Computed values

* the intermediate in the aqueous cleavage of the W-N bond of WO2(OH)-NHWO2OH (a cluster model of the oxidised surface of a nitride of W) by F⁻, 3 further explicit waters, etchant at 1 mol/L, a path on which the metal first binds the new group; at this point: with the bond whole and a new group other than water on the metal: ωB97M-V/SMD//B3LYP-D4 W-N WBO (bond to leaving group) 0.55, intrinsic atomic orbital partial charge on the central tungsten atom 2.07 e, charge of the departing N atom in the intrinsic atomic orbital basis -0.97 e, WBI(W–F, new bond) 0.44